We ran HSE06 on KP3 in P1 and found that its calculated band-gap energy is 2.63 eV.
We ran r²SCANh on Tl2CaTe2 in R-3m and found that its formation energy is -0.99 eV per atom.
We ran HSE06+D3 on PF3 in Pa-3 and found that its calculated band-gap energy is 7.33 eV.
When AlBS3 in P63 is calculated with r2SCAN, the R(58.4 nm) from TDDFT is 6 %, the R(30.4 nm) from TDDFT is 0.17 %, the TD-DFT optical penetration depth δp at λ = 58.4 nm is 21.3 nm and the TD-DFT optical penetration depth δp at λ = 30.4 nm is 300.0 nm.
When Sc3C4 in P4/mmm is calculated with r2SCAN, the formation energy is -0.55 eV per atom.
In experiments on Pd3S (orthorhombic high-temperature phase, Ama2), the density is 9.58 g/cm³ (quenched, direct density measurement). We ran r2SCAN on Pd3S in R32 and found that its D_calc is 8.51 g/cm3, its energy relative to competing phases is 194 meV per atom, its cohesive energy is 3.89 eV per atom and its electronic density of states at the Fermi level N(EF) is 0.70 per eV per atom.
We ran phonons alone in r²SCAN, at 300 K on Pd2B in Pnnm and found that its conduction-electron mean free path at 300 K calculated with r2SCAN plus any correction for spin-orbit interaction is 11.7 nm and its resistivity due to phonon scattering at 300 K, calculated with the r2SCAN functional and any correction for spin-orbit interaction is 11.20 micro-ohm cm.
When CuTiO3 in P21/c is calculated with r²SCAN+U, the cell volume per atom is 10.2 Å³/atom.
We ran HSE06 on Hg2CdZnSeS3 in P21 and found that its calculated minimum vertical gap between the valence and conduction bands is 1.10 eV.
When ZnSiTeO6 in P42nm is calculated with r2SCAN, the formation energy is -1.75 eV per atom.
We ran HSE06 on AgCuB2S4 in I-4 and found that its net magnetic moment μ is 0.00 μB per atom.
When the (101) surface of PbSe3 in P21/m is calculated with r²SCAN+rVV10, the γ_surf is 0.24 J/m2.
When Bi2GeS4 in R-3m is calculated with G₀W₀@r²SCAN (with r²SCAN's spin-orbit coupling added), the smallest direct bandgap in single-shot GW (G₀W₀) with spin–orbit effects is 0.63 eV and the lowest direct bandgap relative to the fundamental bandgap (one-shot GW with spin-orbit interaction) is 0.02 eV.
We ran r²SCAN+rVV10 on Ba4Ga2Bi3P3 in Ama2 and found that its net magnetic moment μ is 0.00 μB per atom.
When Rb3Ag2GaTe4 in P21/c (temperature: 300) is calculated with Boltzmann equation in PET-MAD, on a structure that the potential relaxed and DFT didn't, the average phonon broadening relative to mode frequency at 300 K from the BTE with a machine-learning force field is 9.81 %.
We ran r2SCAN on the (10-12) surface of CaBi2O6 in P-31m and found that its γ_surf is 0.94 J/m2.